* o-hafnia (space group No. 29), Sr substituting for Hf next to N substituting for O, charge 0, spin 1/2, on the O site with 3 Hf at a mean 2.10 Å, about C1 symmetry, nucleus: O with 3 Hf at 1.99 to 2.18 Å, 2.72 Å from the atom with the most spin: DFT-HSE06 (remark: the electron may be partly the host's own) isotropic ¹⁷O hyperfine coupling a -6.17 MHz, axial ¹⁷O hyperfine coupling b (A∥ = a + 2b) -3.17 MHz, quadrupole coupling eQVzz/h of ¹⁷O 1.09 MHz, field-gradient asymmetry η 0.69, net spin on the atom (in its Voronoi cell) 0.017 electrons, net s spin on the atom (in its PAW sphere) 0.001 electrons